r²SCAN run on Ti2RhPtAl2 (P-6m2) finished: absorption of a small sphere in water (400 to 700 nm) = 16 μm²/μm³, absorption of a small sphere in water (700 to 1350 nm) = 4.8 μm²/μm³
r²SCAN run on Pd8SbTe2 (C2/m) finished: absorption of a small sphere in water (400 to 700 nm) = 19 μm²/μm³, absorption of a small sphere in water (700 to 1350 nm) = 4.6 μm²/μm³
r²SCAN run on Ga12Pd6Ba (R-3m) finished: absorption of a small sphere in water (400 to 700 nm) = 12 μm²/μm³, absorption of a small sphere in water (700 to 1350 nm) = 3.7 μm²/μm³
r2SCAN+rVV10 run on Ba2AuAs2 (C2/m) finished: absorption of a small sphere in water (400 to 700 nm) = 13 μm²/μm³, absorption of a small sphere in water (700 to 1350 nm) = 2.7 μm²/μm³
r²SCAN run on InPtPd6 (C2/m) finished: absorption of a small sphere in water (400 to 700 nm) = 17 μm²/μm³, absorption of a small sphere in water (700 to 1350 nm) = 3.4 μm²/μm³
r²SCAN run on AuPd5Sc4 (C2/m) finished: absorption of a small sphere in water (400 to 700 nm) = 21 μm²/μm³, absorption of a small sphere in water (700 to 1350 nm) = 6.8 μm²/μm³
r²SCAN run on RhAl6 (Cmcm) finished: absorption of a small sphere in water (400 to 700 nm) = 8.8 μm²/μm³, absorption of a small sphere in water (700 to 1350 nm) = 2.9 μm²/μm³
r²SCAN run on LaPd4Al8 (I4/mmm) finished: absorption of a small sphere in water (400 to 700 nm) = 16 μm²/μm³, absorption of a small sphere in water (700 to 1350 nm) = 5.1 μm²/μm³
r²SCAN run on Au2CaGe (Pnma) finished: absorption of a small sphere in water (400 to 700 nm) = 18 μm²/μm³, absorption of a small sphere in water (700 to 1350 nm) = 7.6 μm²/μm³
r²SCAN run on tetragonal Nb5Ge3 finished: absorption of a small sphere in water (400 to 700 nm) = 12 μm²/μm³, absorption of a small sphere in water (700 to 1350 nm) = 4.3 μm²/μm³
r²SCAN run on La4W3N10 (I4/mmm) finished: absorption of a small sphere in water (400 to 700 nm) = 8.6 μm²/μm³, absorption of a small sphere in water (700 to 1350 nm) = 4.8 μm²/μm³
r²SCAN run on PtPdScCa (F-43m) finished: absorption of a small sphere in water (400 to 700 nm) = 33 μm²/μm³, absorption of a small sphere in water (700 to 1350 nm) = 5.4 μm²/μm³
r²SCAN run on W3Ru (Pm-3n) finished: absorption of a small sphere in water (400 to 700 nm) = 8.7 μm²/μm³, absorption of a small sphere in water (700 to 1350 nm) = 3.5 μm²/μm³
r²SCAN run on InCuPtNi (F-43m) finished: absorption of a small sphere in water (400 to 700 nm) = 23 μm²/μm³, absorption of a small sphere in water (700 to 1350 nm) = 6.6 μm²/μm³
r²SCAN run on Zr2YN3 (I4/mmm) finished: absorption of a small sphere in water (400 to 700 nm) = 49 μm²/μm³, absorption of a small sphere in water (700 to 1350 nm) = 2.6 μm²/μm³
r²SCAN run on In4Zn3AgLa2 (P-4m2) finished: absorption of a small sphere in water (400 to 700 nm) = 15 μm²/μm³, absorption of a small sphere in water (700 to 1350 nm) = 5.4 μm²/μm³